DFT-PBEsol run on SrCa₂O₃(101̄0) surface (space group P3̄m1), 6.0 Å thick film finished: theoretical smallest direct gap = 0.681 eV
rev-vdW-DF2 run on InGaPSb(100) surface (space group Pmm2), 14.7 Å thick film finished: theoretical smallest direct gap = 0.235 eV
HISS run on H₂Cd₂O₃ (space group P3̄m1), 2D sheet, 1 ML finished: theoretical smallest direct gap = 3.275 eV
HSE06+D3 run on SbAsTe₃ (space group Pnma), 2D sheet, 1 ML finished: theoretical smallest direct gap = 1.440 eV
DFT-PBEsol run on ZnBi2O4 (space group C2/m), (010) surface, 8.5 Å film finished: theoretical smallest direct gap = 2.067 eV
HSEsol run on CdGePAs(010) surface (space group Cc), 16.5 Å thick film finished: theoretical smallest direct gap = 1.532 eV
hybrid DFT (HSE06) run on CdHfF₆, (001)-oriented film, ~8 Å thick, outermost F replaced by Cl finished: theoretical smallest direct gap = 5.354 eV
HSE06+D3(BJ) run on NbCoTe₂ (space group P3m1), 2D sheet, 1 ML finished: theoretical smallest direct gap = 0.971 eV